First-principles data

With r²SCAN, we obtain for Au1 Nb1 (P4/nmm) a ρ of 13.54 g/cm³, a ΔE vs. competing phases of 62 meV/atom, an E_coh of 5.02 eV per atom and a density of states at the Fermi level of 0.74 per eV per atom.
Calculations on chalcopyrite CuBSe2 (I-42d) with r²SCAN yield a ρ of 5.71 g/cm³, a ΔE vs. competing phases of 42 meV/atom and an E_coh of 3.97 eV per atom.